First-principles data

1. Cc Cu2GeSe3(010) on I-42d CuInS2(110): r²SCAN+rVV10 separation work 1.20 J/m², minimum interfacial distance 2.28 Å, interfacial dipole energy 0.224 eV
2. F-43m GaP(110)/I-42d ZnGeP2(110) junction: r²SCAN+rVV10 separation work 2.06 J/m², minimum interfacial distance 2.32 Å, interfacial dipole energy -0.0729 eV
3. P6_3/mmc GaS(0001)/Fm-3m Xe(100) heterostructure: r²SCAN+rVV10 with HSE06 band edges valence band discontinuity ΔE_v (positive if higher in GaS) 1.96 eV, conduction band discontinuity ΔE_c (positive if higher in GaS) -2.74 eV
4. P-3m1 TiS2(0001) on P41212 SiO2(101): r²SCAN+rVV10 separation work 0.699 J/m², minimum interfacial distance 1.66 Å, interfacial dipole energy -0.882 eV
5. I4_1/a CaMoO4(001)/I4_1/a CaWO4(001) junction: r²SCAN+rVV10 separation work 1.48 J/m², minimum interfacial distance 2.42 Å, interfacial dipole energy 0.0213 eV
6. P21/m Ir4Si5(100) on P42/mnm MoO2(100), fit 2: r²SCAN+rVV10 separation work 1.49 J/m², minimum interfacial distance 1.64 Å, contact potential difference V_CPD -1.57 eV
7. F-43m CdS(110) on C2/m Ga2O3(100), fit 2: r²SCAN+rVV10 separation work 0.453 J/m², minimum interfacial distance 2.36 Å, interfacial dipole energy 0.233 eV
8. Al0.1875Ga0.8125N/AlN on Al0.1875Ga0.8125N(0001): HSE06+SOC (remark: this method failed a lab check: barrier for holes) valence band discontinuity ΔE_v (positive if higher in Al0.1875Ga0.8125N) 0.435 eV
9. cadmium tin phosphide chalcopyrite: r²SCAN+rVV10 magnetic moment 0.0 μB per atom
10. Fm-3m TiC(100)/P4_2/mnm RuO2(110) junction: r²SCAN+rVV10 separation work 2.98 J/m², minimum interfacial distance 1.40 Å, contact potential difference V_CPD -0.840 eV
11. Fm-3m Pt(110)/F-43m LiZnN(110) Schottky contact: r²SCAN+rVV10 with HSE06 band edges (remark: this method failed a lab check: a barrier's change between two metals on one substrate) barrier height Φ_Bn 0.949 eV, barrier height Φ_Bp 0.950 eV
12. Al4 Fe1 Mn1 (space group P4/mmm): r2SCAN cell volume per atom 13 Å^3/atom
13. interface between La and Ge(111): r2SCAN areal energy density of the interface -2.80 J/m²
14. I4_1/amd Mo2N(001)/P6_3/mmc GaS(0001) junction: r²SCAN+rVV10 (remark: this method failed a lab check: work of separation) separation work 1.11 J/m²
15. Tb3Al (space group Pm-3m): r2SCAN calculated density 7.77 g/cm3, electronic density of states at the Fermi level N(E_F) 0.96 per eV per atom
16. P6_3/mmc C(0001)/R-3m Bi2Te3(0001) junction: r²SCAN+rVV10 (remark: this method failed a lab check: work of separation) separation work 0.282 J/m²
17. Fm-3m GeTe(100)/P6_3/mmc SrAgP(10-14) heterostructure, lattice match 3: r²SCAN+rVV10 with HSE06 band edges valence band discontinuity ΔE_v (positive if higher in GeTe) -0.363 eV, conduction band discontinuity ΔE_c (positive if higher in GeTe) -1.02 eV
18. P4/nmm TaMoN(001)/F-43m BeS(100) junction: r²SCAN+rVV10 (remark: this method failed a lab check: work of separation) separation work 1.39 J/m²
19. VS2Cl2 homobilayer: r²SCAN+rVV10 (remark: this method failed a lab check: work of separation) interfacial work of separation 0.224 J/m²
20. C2/m CuAl(001) on Pm-3m RbGeI3(100), fit 3: r²SCAN+rVV10 with HSE06 band edges (remark: this method failed a lab check: a barrier's change between two metals on one substrate) barrier height Φ_Bn 0.624 eV, barrier height Φ_Bp -0.266 eV
21. Fm-3m AgBr(100) on Pm-3m BaZrO3(100), fit 3: r²SCAN+rVV10 separation work 0.667 J/m², minimum interfacial distance 2.17 Å, interfacial dipole energy 2.24 eV
22. R-3m CdCN2(11-20) on Fm-3m MgO(100): r²SCAN+rVV10 separation work 0.812 J/m², minimum interfacial distance 2.28 Å, interfacial dipole energy 0.358 eV
23. Fm-3m TiN(100)/Fm-3m CaO(100) Schottky contact: r²SCAN+rVV10 with HSE06 band edges (remark: this method failed a lab check: a barrier's change between two metals on one substrate) barrier height Φ_Bn 1.69 eV, barrier height Φ_Bp 3.62 eV
24. Pm-3m CsBr(110)/P6_3/mmc MoTe2(0001) heterostructure: r²SCAN+rVV10 with HSE06 band edges valence band discontinuity ΔE_v (positive if higher in CsBr) -1.34 eV, conduction band discontinuity ΔE_c (positive if higher in CsBr) 3.02 eV